First-principles data

crystal; system; method; remark; result
ZrBr4* + H* → ZrBr3* + HBr* on Al-terminated D0₂₃-ZrAl3(110); -; harmonic transition-state theory on r2SCAN+rVV10//rev-vdW-DF2; "the same calculation in rev-vdW-DF2 missed its lab check on barriers; the path's real top is probably higher; only an estimate, as no saddle converged"; "log10(kf/s⁻¹) at 200 °C, per site at unit coverages -11.5; log10(kf/s⁻¹) at 300 °C, per site at unit coverages -6.9; log10(kf/s⁻¹) at 400 °C, per site at unit coverages -3.6; lg(k_rev/s⁻¹) at 300 °C, site-normalised, unit coverages 13.0"
aqueous cleavage of the Si-O bond of Si(OH)2-O in the ring Si(OH)2O(SiH2O)2 (a cluster model of strained SiO2) by HF2⁻ with NH4⁺; 3 further explicit waters, etchant at 1 mol/L, its parts already together, associative path; ωB97M-V/SMD//B3LYP-D4; this method missed its lab check; "Gibbs free energy of the reactant complex relative to the separated reactants at 25 °C 9.8 kJ mol⁻¹; ΔG at 25 °C from the separated reactants to the first transition state (Si–F bond formation with hydrogen transfer) 39.4 kJ mol⁻¹; G(adduct intermediate) − G(separated reactants) at 25 °C 26.0 kJ mol⁻¹; G(TS2) − ΣG(isolated reactants) for Si–O bond breaking with 2 H transfers at 25 °C 54.8 kJ mol⁻¹; ΔG(separated reactants → product complex) at 25 °C 0.9 kJ mol⁻¹"
NaCl-type GaN with 25% Zn and 8.33% W substitution on the cation sublattice; stress-free, one quasi-random Ga32Zn12W4N48 cell; PBEsol; the same calculation in r2SCAN+rVV10 missed its lab check; energy relative to the wurtzite phase 590.4 meV per formula unit
SiHBr3 + BH3 → SiH2Br2 + BH2Br (gas-phase ligand exchange); -; PBE0-D3(BJ)//ωB97X-D3(BJ); not checked against measurements; 298 K reaction enthalpy -5.8 kJ mol⁻¹
reaction AlH(CH3)2* → AlH(CH3)* + CH3* on Al/Rh-terminated RhAl(110) precovered with 3.0 PF3 per nm²; 1.01 nm² cell; optB88-vdW//rev-vdW-DF2; "this method puts whole depositions too far uphill; a bond is so stretched that an adsorbate may be little more than its pieces"; reaction energy for separately adsorbed reactants and products -0.28 eV
gas-phase ligand exchange Pt(CH3)3Cp + AlCl3 → Pt(CH3)3Cl + AlCpCl2; -; transition-state theory with Eckart tunneling on PBE0-D3(BJ)//ωB97X-D3(BJ); "not checked against measurements; in ωB97M-V at 300 °C it's limited by the products' separation, so only an upper bound; overstated, as the saddle lies below the reactants"; "log₁₀ of the rate coefficient in cm³ molecule⁻¹ s⁻¹ at 100 °C in the high-pressure limit -20.1; log₁₀ of the rate coefficient in cm³ molecule⁻¹ s⁻¹ at 200 °C in the high-pressure limit -17.6; log₁₀ of the rate coefficient in cm³ molecule⁻¹ s⁻¹ at 300 °C in the high-pressure limit -15.9; log₁₀ of the rate coefficient in cm³ molecule⁻¹ s⁻¹ at 400 °C in the high-pressure limit -15.0"
bare monoclinic ZrO2(-111) substrate; ordered monolayer of the carboxylic acid C12H24O3 (R-COOH → RCOO* + H*, R = 11-hydroxyundecyl, H* on a surface anion), 2.25 molecules per nm², 1 per cell; BEEF-vdW on rev-vdW-DF2 geometries; not checked against measurements; ΔE_rxn per molecule (vs uncoated surface + gas, negative if favourable) -2.55 eV
Si-O bond-breaking step in wet etching of SiO2 (modeled by the Si(OH)2F-OSi(OH)3 cluster) by liquid water; 2 further explicit waters, in pure water, associative path; r2SCAN-D4/SMD//B3LYP-D4; this method missed its lab check; "ΔG‡(25 °C, largest rise from reactants or any earlier minimum) 51.9 kJ mol⁻¹; base-10 logarithm of the per-bond Eyring rate (s⁻¹) in neat water at 25 °C 3.7"
HfO2 with an interfacial layer of SiO2 on Si0.75Ge0.25(001) strained to match silicon; "Si atom (bonded to 1 H at 1.48 Å, 2 Si at 2.34 to 2.36 Å and 1 Ge at 2.39 Å; bonded to the added H; 1.5 Å into the Si0.75Ge0.25 from the Si0.75Ge0.25/SiO2 interface at the channel's upper face) at a Si vacancy with added 3 H (charge +1; 2.9 Å into the Si0.75Ge0.25 from the Si0.75Ge0.25/SiO2 interface at the channel's upper face) in a stack"; HSE06; "one small model of the interface; the alloy is an ordered stand-in"; silicon partial atomic charge (IAO scheme, ground state) -0.06 e
the gas-phase ligand exchange Ru(C2H5)Cp(CO)2 + BCl3 → RuCpCl(CO)2 + BCl2CH2CH3; -; transition-state theory with Eckart tunneling on PW6B95-D3(BJ)//ωB97X-D3(BJ); not checked against measurements; "log₁₀ of the rate coefficient in cm³ molecule⁻¹ s⁻¹ at 100 °C in the high-pressure limit -20.7; log₁₀ of the rate coefficient in cm³ molecule⁻¹ s⁻¹ at 200 °C in the high-pressure limit -19.6; log₁₀ of the rate coefficient in cm³ molecule⁻¹ s⁻¹ at 300 °C in the high-pressure limit -18.8; log₁₀ of the rate coefficient in cm³ molecule⁻¹ s⁻¹ at 400 °C in the high-pressure limit -18.3"
reaction WBr5* → WBr4* + Br* on Si-terminated tetragonal WSi2(112) precovered with 4.8 CH3 per nm²; 1.24 nm² cell; rev-vdW-DF2; "this method missed its lab check on clean surfaces' barriers; the surface itself rearranges; the layer rearranges into a higher form than its reference, and a lower one may exist"; "forward barrier Ea,fwd, referenced to the adsorbed reactant 0.32 eV; transition-state destabilization relative to the clean surface, both energies referenced to the gas (positive = less stable) 2.87 eV"
aqueous species Cd(C2H3N3)2(H2O)4²⁺; "octahedral, singlet, ligand bound by 2 ring N, protonated at ring N ×2; ligand, in any protonation state: 1,2,4-triazole"; B3LYP-D4/C-PCM with 12 explicit outer waters; -; "mean length of the bonds between Cd and the ligand's endocyclic N 2.313 angstrom; average Cd–Ow bond distance 2.378 angstrom; number of H-bonds donated by the solute to the outer waters 9; number of H-bonds accepted by the solute from the outer waters 5"
aqueous [HfCl3(H2O)4]⁺; pentagonal bipyramidal, singlet; ωB97M-V/SMD//B3LYP-D4 with no outer waters; -; "Hf–Cl Wiberg bond index (min) 0.79; largest WBI among the Hf–Cl bonds 0.80; lowest Hf–H2O bond order (Wiberg) 0.36; largest Hf–O(water) Wiberg bond index 0.43"
atomic oxygen occupying a subsurface interstice of silicon/titanium-terminated TiSi(210); axes b < c < a, 1.0 O atoms/nm², most stable site up to 2.15 Å deep; rev-vdW-DF2; a host atom moved far off its site; "maximum host-atom displacement 1.22 angstrom; elastic energy of the host crystal 1.47 eV"
a single Au adatom on monolayer WSe2 under 3% of biaxial tension; -; HSE06+D3(BJ)//r2SCAN+rVV10; the same calculation in r2SCAN+rVV10 missed its lab check on metal adatoms; adatom adsorption energy, E_ads = E(slab+atom) − E(slab) − E(atom) -0.938 eV
silylation channel of the gas-phase ReCl5 + SiHCl3 reaction leading to Re(SiCl3)Cl4 + HCl; -; transition-state theory with Eckart tunneling on ωB97M-V//ωB97X-D3(BJ); "not checked against measurements; strong spin-orbit coupling is left out"; "log₁₀ of the rate coefficient in cm³ molecule⁻¹ s⁻¹ at 100 °C in the high-pressure limit -32.1; log₁₀ of the rate coefficient in cm³ molecule⁻¹ s⁻¹ at 200 °C in the high-pressure limit -28.4; log₁₀ of the rate coefficient in cm³ molecule⁻¹ s⁻¹ at 300 °C in the high-pressure limit -26.0; log₁₀ of the rate coefficient in cm³ molecule⁻¹ s⁻¹ at 400 °C in the high-pressure limit -24.3"
amorphous mixed oxide of indium, gallium and zinc in the atomic proportions 1:3:6; O atom (bonded to 2 In and 2 Zn at 2.03 to 2.16 Å), defect-free, quenched sample 6; HSE06 on r2SCAN geometries; "such values missed their lab check; a learned potential made the glass; the sign means little, as η is near 1"; ¹⁷O quadrupolar coupling constant C_Q 3.38 MHz
amorphous InGaZnO4 with 6.9 OH/nm²; band of the O-H stretch of hydrogen-bonded OH bonded to Ga (one mode per cell) at the reacting site after the step O-H* + Si(OEt)4 → O-Si(OEt)3* + EtOH, 1.2 nm² cell; rev-vdW-DF2; "not checked against measurements; one small patch, and a learned potential made the glass; the product may have lower forms"; out-of-plane IR intensity per cell 47 km/mol
protolytic elimination of HCl from Ti(CH3)(NH2)Cl2 + NH3 to form Ti(CH3)(NH2)2Cl in the gas phase; -; CCSD(T)//ωB97X-D3(BJ); the same calculation in ωB97M-V missed its lab check on transition metals' reaction enthalpies; 298 K reaction enthalpy 82.3 kJ mol⁻¹
HfO2 (amorphous) contacted on both sides by TiN(001); "O atom (bonded to 2 Hf at 2.03 to 2.17 Å and 1 Ti at 2.15 Å; bonded to the added Ti; 4.3 Å into the amorphous HfO2 from the electrode's outer plane) at Ti on Hf's site (2.1 Å into the amorphous HfO2 from the electrode's outer plane) in a stack"; LAK ΔSCF on r2SCAN geometries; "atoms' shifts narrowly missed their lab check; one small model of the interface; the stack has a lower, rebuilt form; the shift's zero is unsure by a few tenths of an eV"; O 1s BE shift (reference: mean peak position in defect-free amorphous HfO2, 3–5.5 Å from the metal) -0.31 eV
H interstitial near the Si3N4–Si(111) interface; 0.6 Å into the amorphous Si3N4 from interface 1, bonded to 1 N at charge +1, bonded to 1 Si at charge -1; r²SCAN; "one site in one model; one charge is only metastable; its rebonding leaves an atom further out short of a bond; its depth differs with its charge; the same calculation in HSE06 missed its lab check"; +1/0 trap level above the silicon valence band edge 2.92 eV
a-ZnSnO3; reaction Sn-O + NH3 → Sn-NH2 + H-O of one molecule with one Sn-O bond, at one 2.03 Å bond picked as typical, with the attacked Sn bonded to 6 O, and the leaving O to 1 Zn and 2 Sn at angles of 106° and 128° to the bond; PBE0-D3(BJ) on r2SCAN+rVV10 geometries; "not checked against measurements; a learned potential made the glass; other bonds change too; the search is unsure in glasses with a metal; the energy may include a settling of the glass"; reactant complex energy with respect to the isolated molecule and the empty glass 1.32 eV
amorphous indium gallium oxide with an atomic In:Ga ratio of 1:1; "Ga atom (bonded to 4 O; 3.45 Å from the defect) at an O vacancy holding one H (charge -1; as H on metal; the missing O was bonded to 2 In and 2 Ga; nearest metals Ga at 2.3 Å, In at 2.3 Å, Ga at 2.5 Å, In at 2.7 Å and Ga at 2.8 Å)"; r²SCAN; "such values missed their lab check; a learned potential made the glass; it may ionize in a larger cell; metals trap two of the electrons, and in HSE06 such forms are almost never as stable as charge +1"; "C_Q(⁷¹Ga) 19.5 MHz; η (EFG) 0.64"
amorphous mixed oxide of indium, gallium and zinc in the atomic proportions 3:2:1; O atom (bonded to 3 In and 1 Zn at 2.00 to 2.27 Å), defect-free, quenched sample 7; r²SCAN; "such values missed their lab check; a learned potential made the glass; the sign means little, as η is near 1"; "¹⁷O quadrupolar coupling constant C_Q -1.47 MHz; η (EFG) 0.99"